Calculated properties

According to r²SCAN with spin–orbit coupling, tetragonal BaMg2Sn2 in P4/nmm (remark: The undoped crystal's own electrons and holes change the coefficient by 10 μV/K or more up to 10²¹ per cm³ at 300 K, up to 10²¹ at 600 K and up to 10²¹ at 900 K, and the second set's often at heavier doping and lower temperature too. Those values, of which some even have their sign reversed, hang on the overlap, and on giving electrons and holes the same relaxation time. r2SCAN can close a real gap. HSE06 gives these bands no gap) has a undoped Seebeck coefficient with scattering by density of states (300 K) of -1 μV/K, a undoped Seebeck coefficient with scattering by density of states (600 K) of 2 μV/K and a undoped Seebeck coefficient with scattering by density of states (900 K) of -2 μV/K.